First-principles data

Crystal; Case; Method; Remark; Quadrupole coupling C_Q of ¹⁷O [MHz]
amorphous InGaZnO4 (cooled at 3 K/ps); "O atom (bonded to 2 In and 1 Zn; 3.06 Å from the defect) at interstitial H (charge -1; as H on metal; nearest metals Zn at 1.8 Å, In at 2.0 Å, In at 2.4 Å, Ga at 2.7 Å and Ga at 2.7 Å)"; LAK on r²SCAN geometries; "such values missed their lab check; a learned potential made the glass; usually not the lowest form at this charge"; 5.19
amorphous InGaZnO_x (In/Ga/Zn molar ratio 3/1/2); O atom (bonded to 1 In and 2 Zn at 1.89 to 2.06 Å), quenched sample no. 1, free of defects; HSE06 on r²SCAN geometries; "such values missed their lab check; a learned potential made the glass"; 4.71